{"compound": "Cd4HgZnTe6", "space_group": "P3m1", "method": "PET-OMAD-S (machine-learned potential)", "isotropic shear modulus μ (Hill approximation) [GPa]": 14.02, "E_VRH [GPa]": 37.76, "C11 [GPa]": 59.68, "C12 [GPa]": 34.71, "C13 [GPa]": 26.37, "C33 [GPa]": 75.18}
{"compound": "orthorhombic MgHg3STe3", "space_group": "Pmm2, orthorhombic", "method": "PET-OMAD-S (machine-learned potential)", "isotropic shear modulus μ (Hill approximation) [GPa]": 12.08, "E_VRH [GPa]": 33.05, "Poisson's ratio (Hill)": 0.368, "longitudinal sound velocity v_l (polycrystalline) [km/s]": 2.895, "isotropic aggregate V_S [km/s]": 1.324, "θ_D from elastic constants [K]": 140.9}
{"compound": "hexagonal ZrNi2Sn", "space_group": "P6_3/mmc, hexagonal", "method": "SevenNet-l3i5 (machine-learned potential)", "isotropic shear modulus μ (Hill approximation) [GPa]": 32.42, "E_VRH [GPa]": 89.78, "C11 [GPa]": 181.0, "C12 [GPa]": 131.4, "C13 [GPa]": 93.77, "C33 [GPa]": 173.0}
{"compound": "tetragonal PdIn2", "space_group": "I4/mcm, tetragonal", "method": "MACE-MPA-0 (machine-learned potential)", "isotropic shear modulus μ (Hill approximation) [GPa]": 25.15, "E_VRH [GPa]": 67.11, "C11 [GPa]": 104.4, "C12 [GPa]": 62.35, "C13 [GPa]": 44.82, "C33 [GPa]": 97.25}